a-HfO2 functionalized with OH at 6.7 groups/nm², surface O atom (bonded to 2 Hf, and to C of the adsorbate; 2.3 Å below the adsorbate-free surface's top heavy atom) beside intact adsorbed CF2, coverage 0.84 per nm² | r2SCAN on r2SCAN+rVV10 geometries (remark: one small patch, and a learned potential made the glass; partly dissociated, with a bond stretched by over 18%; at best metastable, as a reacted form is lower; a bond of the surface opens) | Bader charge of O (ground state): -1.30 e | Bader charge of O (with the core hole, counting its charge): -0.76 e
m-zirconium oxide, substitutional La on the Zr site complexed with substitutional Si on the Zr site, charge -1, atom: O with 3 Zr at 2.04 to 2.16 Å, 3.2 Å from the defect | DFT (r2SCAN) | Bader charge of O (ground state): -1.29 e | change in the Bader charge of O (from the perfect crystal): 0.07 e
low-cristobalite SiO2 (101) facet terminated by single silanols at 4.9/nm², O atom (in C2H6ClO3Si; bonded to O and Si) of the adsorbed product of the step O-SiMe2Cl* + O3 → O-SiMeCl(OOOMe)* (earlier: SiMe2Cl2 binds at O-H and loses Cl as HCl), coverage 0.61 per nm² | r2SCAN on r2SCAN+rVV10 geometries (remark: the product may have lower forms; less sure, as electrons probably drifted into a level that the hole pulls down) | Bader charge of O (with the core hole, counting its charge): -0.46 e | adsorbate's gain of Bader electrons with the core hole (which overstates the charge transfer): 0.09